Simulation summary

We ran DFT-HSE06 on the (P(Si)–N(C)) defect complex in 4H-SiC (energetically preferred configuration in each charge state) (remark: not checked against measurements) and found that its relaxation volume (charge 0) is 0.4 Å³, its slope of the formation energy with tensile biaxial strain in the (001) plane (charge 0) is -57 meV/%, its slope of the formation energy with tensile strain under uniaxial stress along [100] (charge 0, minimum over orientations) is -60 meV/% and its slope of the formation energy with tensile strain under uniaxial stress along [100] (charge 0, maximum over orientations) is 53 meV/%.